Computed values

Zn3Te2Se [Cc], Cl interstitial defect by r2SCAN+rVV10 (remark: with the framework broken) -> binding energy Eb of one inserted Cl atom -1.02 eV
ZnTiN2 [P3m1], (11-20) surface by DFT (r2SCAN) -> surface energy per unit area 1.53 J/m²
MgZnTeSe [P3m1] by r2SCAN+rVV10 -> volume per atom 27.3 Å³/atom
Al4Ga2O9 [P-3c1] by hybrid DFT (HSE06) -> calculated direct gap Eg^dir 6.72 eV, calculated band gap in the presence of spin-orbit coupling 6.67 eV, density 4.90 g/cm^3, energy relative to competing phases 18 meV atom⁻¹
Ho2Ni3Si5 [Ibam] by DFT (r2SCAN) -> volume per atom 14.7 Å³/atom
YAg2Zn3 [P6/mmm], (21-31) surface by DFT (r2SCAN) -> surface energy per unit area 1.24 J/m²
α-beryllium oxide by hybrid DFT (HSE06) -> calculated direct gap Eg^dir 9.64 eV, density 3.05 g/cm^3, energy relative to competing phases -2862 meV atom⁻¹ [observed: band gap = 10.6 eV, density = 3.008 g/cm³ (α, 99.5% BeO ceramic)]
SiCH4Br [Pbca] by hybrid DFT (HSE06) -> volume per atom 18.0 Å³/atom
Y3SnTe2 [C2/c] by DFT (r2SCAN) -> ΔHf -1.41 eV per atom
SnBeAg2Te4 [I-42m] by DFT (r2SCAN) -> density 5.84 g/cm^3, energy relative to competing phases 33 meV atom⁻¹, atomisation energy per atom 2.94 eV per atom
Ga2BaSe4 [Cccm] by r2SCAN+rVV10 -> volume per atom 28.6 Å³/atom
In12RhV3O28 [P1] by r2SCANh (remark: the magnetic order is undecided) -> largest atomic magnetic moment 0.88 μ_B, magnetic polarization J 0.04 T
Mn3VP4 [Pm], spin-restricted by DFT (r2SCAN) -> volume per atom 11.8 Å³/atom
MoSc2O6 [P321], (10-10) face by PET-MAD -> E_ads(CH4, molecular) (MLIP energies and geometries) -0.29 eV
BiCu8Ga7O16 [P1] by DFT (r2SCAN) -> electronic part of the relative permittivity at the r²SCAN level 5.87
In2SbP [I-42d] by DD-r2SCANH with spin-orbit coupling -> calculated electronic band gap 0.71 eV
Sn5Mg9 [P63/m] by hybrid DFT (HSE06) -> calculated electronic band gap 0.00 eV
TbLiRb2Cl6 [Fm-3m] by r2SCAN+rVV10 -> bulk modulus K 27 GPa
WPrBaKO6 [F-43m] by DFT (r2SCAN) (remark: 4f levels left out) -> calculated electronic band gap 2.91 eV
MgBe8Cd7Si16As32 [I-4], (110) surface by DFT (r2SCAN) -> surface energy per unit area 0.75 J/m²
AgCd8Zn23Te32 [P-42m] by r2SCAN+rVV10 -> bulk modulus K 49 GPa
Sn3Ca2O8 [C2/m] by a search for surface states (r2SCAN) -> calculated band gap of the surface at the semilocal level 3.25 eV
SnMg3Cs2P4 [Cm] by DFT (r2SCAN) -> density 3.44 g/cm^3, energy relative to competing phases 22 meV atom⁻¹, atomisation energy per atom 2.99 eV per atom
Cu3Sn [P63/mmc] by DFT (r2SCAN) -> net magnetic moment μ 0.00 μ_B/atom